Computed values

r2SCAN ΔSCF on r2SCAN+rVV10 geometries predicts that a surface Ga atom (bonded to 3 N, and to C of the adsorbate; 0.1 Å above the adsorbate-free surface's top heavy atom; one of 2 alike) beside reacted AlEt3 (split into C2H5Al (on Ga and N) and 2 × C2H5 (on Ga)) on bare GaN(10-10) (coverage 1.01 per nm²) (remark: its lab check passed, but had no case like this; other products may be lower) has an E_B(Ga 2p3/2) − E_B(substrate Ga 2p3/2) of -0.02 eV, a Ga 2p3/2 initial-state shift vs. the substrate line of -0.06 eV and a Ga 2p3/2 core-level shift from the substrate line (final-state part only) of 0.04 eV.
r2SCAN ΔSCF on r2SCAN+rVV10 geometries predicts that a surface Ga atom (bonded to 5 O; 1.8 Å below the adsorbate-free surface's top heavy atom) beside reacted WF6 (split into F5W (on Ga and O) and F (on Ga)) on clean β-Ga2O3(010) surface (0.73 nm⁻² coverage) (remark: its lab check passed, but had no case like this; the surface is metastable, as it has a lower form; other products may be lower) has an E_B(Ga 2p3/2) − E_B(substrate Ga 2p3/2) of 0.38 eV, a Ga 2p3/2 initial-state shift vs. the substrate line of 0.40 eV and a Ga 2p3/2 core-level shift from the substrate line (final-state part only) of -0.02 eV.